1. Sn3GeSi2 (Cm), (010) surface, 4.2 Å film, hydrogen-capped: PBEsol electron affinity χ 3.17 eV